Calculated properties

1. Cd8S3SeTe4 in C2: r²SCAN-L (remark: doubtful: it includes the strain energy of another functional's geometry) formation energy -0.63 eV/atom
2. Se4Te2V3 in P3m1, spins ferromagnetic: GAM (remark: doubtful: it includes the strain energy of another functional's geometry) formation energy -0.17 eV/atom
3. calcium uranate in R-3m: GGA-PBEsol formation energy -3.28 eV/atom [measured: formation enthalpy = -1998.3 kJ/mol, or -3.4518 eV/atom (298 K)]
4. Ti4WCo in Cmmm: MACE-MPA-0 (machine-learned potential) formation energy -0.10 eV/atom
5. VWFe4 in F-43m: optB88-vdW (remark: doubtful: it includes the strain energy of another functional's geometry) formation energy -0.02 eV/atom
6. CdHgSe4Zn2 in I-4: HSE formation energy -0.69 eV/atom
7. As4MoNb2Ta in Pmm2: DFT-LDA (remark: doubtful: it includes the strain energy of another functional's geometry) formation energy -0.55 eV/atom
8. AgAuCdS4Si in I-4: MACE-MPA-0 (machine-learned potential) formation energy -0.38 eV/atom